{"formula": "amorphous In-Ga-Zn-O (In:Ga:Zn = 4:2:3)", "case": "O atom (bonded to 1 Ga and 2 Zn; to 1 In, 1 Ga and 2 Zn without the defect; 2.74 Å from the defect) at an O vacancy (charge +2; the missing O was bonded to 1 In, 1 Ga and 2 Zn; nearest metals Zn at 2.3 Å, Zn at 2.3 Å, Ga at 2.9 Å, Ga at 3.2 Å and In at 3.7 Å)", "xc": "LAK on r²SCAN geometries", "remark": "such values missed their lab check; a learned potential made the glass; includes a lasting rearrangement of the glass", "oxygen-17 quadrupolar coupling C_Q [MHz]": 4.57}
{"formula": "amorphous In-Ga-Zn-O (In:Ga:Zn = 3:1:2)", "case": "O atom (bonded to 4 In at 2.12 to 2.26 Å), no defects, quench #7", "xc": "r2SCAN meta-GGA", "remark": "such values missed their lab check; a learned potential made the glass", "oxygen-17 quadrupolar coupling C_Q [MHz]": -1.49, "quadrupolar asymmetry parameter ηQ": 0.36}
{"formula": "amorphous InGaZnO4 of low density (4.75 g/cm³)", "case": "O atom (bonded to 1 In and 3 Zn; 3.67 Å from the defect) at an O vacancy holding one H (charge +1; as H on metal; the missing O was bonded to 2 Ga and 1 Zn; nearest metals Zn at 2.0 Å, Ga at 2.5 Å, Ga at 3.3 Å, In at 3.6 Å and In at 3.7 Å)", "xc": "LAK on r²SCAN geometries", "remark": "such values missed their lab check; a learned potential made the glass; includes a lasting rearrangement of the glass", "oxygen-17 quadrupolar coupling C_Q [MHz]": -2.91}
{"formula": "amorphous In-Ga-Zn-O (In:Ga:Zn = 1:3:6)", "case": "O atom (bonded to 2 Ga and 1 Zn; 3.43 Å from the defect) at an O vacancy holding one H (charge +1; as H on metal; the missing O was bonded to 1 Ga and 3 Zn; nearest metals Zn at 1.7 Å, Zn at 1.9 Å, Zn at 2.2 Å, Ga at 2.9 Å and Zn at 2.9 Å)", "xc": "r2SCAN meta-GGA", "remark": "such values missed their lab check; a learned potential made the glass", "oxygen-17 quadrupolar coupling C_Q [MHz]": 4.48, "quadrupolar asymmetry parameter ηQ": 0.21}
{"formula": "amorphous In-Ga-Zn-O (In:Ga:Zn = 1:3:2)", "case": "O atom (bonded to 1 In, 1 Ga and 1 Zn; 3.73 Å from the defect) at interstitial H (charge -1; as a hydroxyl; nearest metals Zn at 2.6 Å, In at 2.6 Å, In at 2.7 Å, Ga at 3.0 Å and Ga at 3.1 Å)", "xc": "LAK on r²SCAN geometries", "remark": "such values missed their lab check; a learned potential made the glass; metals trap two of the electrons, and in HSE06 such forms are almost never as stable as charge +1", "oxygen-17 quadrupolar coupling C_Q [MHz]": 4.82}
{"formula": "amorphous In-Ga mixed oxide with a molar In-to-Ga ratio of 1:5", "case": "O atom (bonded to 3 Ga; 2.75 Å from the defect) (the lower in coupling of 2 such) at an O vacancy holding one H (charge -1; as H on metal; the missing O was bonded to 3 Ga; nearest metals Ga at 1.6 Å, In at 1.8 Å, Ga at 2.1 Å, Ga at 3.1 Å and Ga at 3.4 Å)", "xc": "LAK on r²SCAN geometries", "remark": "such values missed their lab check; a learned potential made the glass; metals trap two of the electrons, and in HSE06 such forms are almost never as stable as charge +1", "oxygen-17 quadrupolar coupling C_Q [MHz]": 4.35}
{"formula": "amorphous Ga2O3", "case": "O atom (bonded to 3 Ga at 1.85 to 2.01 Å) (the lower in coupling of 2 such), no defects, quench #2", "xc": "r²SCAN with semicore states", "remark": "such values missed their lab check; a learned potential made the glass; the sign means little, as η is near 1", "oxygen-17 quadrupolar coupling C_Q [MHz]": 3.82}
{"formula": "amorphous In-Ga-Zn-O (In:Ga:Zn = 1:1:2)", "case": "O atom (bonded to 2 In and 2 Zn; 3.46 Å from the defect) at interstitial H (charge +1; as a hydroxyl; nearest metals Zn at 2.2 Å, Zn at 2.5 Å, Zn at 2.5 Å, In at 2.7 Å and Zn at 3.1 Å)", "xc": "HSE06 on r²SCAN geometries", "remark": "such values missed their lab check; a learned potential made the glass", "oxygen-17 quadrupolar coupling C_Q [MHz]": 2.75}